{"formula": "gas-phase dissociative ionization e⁻ + TiCl3(NHMe) → TiCl3⁺ + NHMe + 2 e⁻", "xc": "ωB97M-V//ωB97X-D3(BJ)", "remark": "not checked against measurements", "thermochemical threshold energy at 0 K [eV]": 12.23}